First-principles data

Q: What does an independent-particle absorption spectrum (r2SCAN, shifted to HSE06's gap) give for ordered Mg0.75Zn0.25O (I4/mmm) (gap: HSE06, wavelength: 589, thickness: 500)?
A: The reciprocal dispersive power is 51.1.